When NaCa4Be5Si5 (space group P-6m2) is calculated with linear response in r²SCAN, the λep (r2SCAN) is 0.35.

We ran r2SCAN meta-GGA on ScTa2C2 (space group R-3m) and found that its net spin moment is 0.0 μ_B/atom.